Simulation summary

A neutral Al-on-Ga antisite defect (AlGa) in ordered In0.125Ga0.75Al0.125N [#216] (32-atom cell) was studied in r2SCAN meta-GGA, where its average outward displacement of the defect's nearest neighbors equals -0.053 angstrom and its largest displacement magnitude among host-lattice atoms equals 0.054 angstrom.
NaCu4S4(11-20) [#164] (3.8 Å film) was studied in CHGNet 0.3.0 (machine-learned potential), where its surface energy equals 0.23 J m-2.
Co7Pd2Ni [#156] was studied in DFT (PBEsol), where its average DOS within approximately ±0.4 eV of the Fermi level equals 0.967 states/eV per atom, its spin polarization ratio near the Fermi energy equals -60.60 % and its largest local spin magnetic moment μ_spin equals 1.815 Bohr magnetons.
VIr8 [I4/mmm] was studied in r2SCAN-L (remark: doubtful: it includes the strain energy of another functional's geometry), where its E_f equals -0.20 eV per atom.
Within DFT (PBEsol), the (10-10) surface of SrPdIn [P-62m] (19.6 Å film) is found to have a computed E_g of 0.00 eV.
A Sb atom occupying a Hg lattice site (SbHg) in ordered Mg0.5Cd0.25Hg0.25Se [#1] (1 in 4) was studied in r2SCAN meta-GGA, where its lattice parameter a equals 4.299 angstrom, its length of lattice vector b equals 7.417 angstrom, its c lattice constant equals 7.456 angstrom, its average nearest-neighbor distance at the 4-coordinate dopant site equals 2.905 angstrom and its ΔV/V (per-atom volumes) equals 1.180 %.
Lu2Ge2O7 [#12] was studied in HLE16, where its m_e* equals 0.58 m_0.
ordered ZrSn0.125Si0.375Ge0.5 [#8] was studied in r2SCAN meta-GGA, where its average volume per atom equals 18.9 Å^3/atom.